DFT results

[r2SCAN+rVV10] isolated B adatom on Cu(100): nearest Cu neighbor distance at the minimum-energy binding site = 1.94 Å, elevation above the unadsorbed surface's outermost atom at the energetically lowest site = 0.52 Å, Bader charge q in the most favorable site = -0.22 e, abs(ms) of the adatom from Hirshfeld partitioning, lowest-energy adsorption site = 0.00 μ_B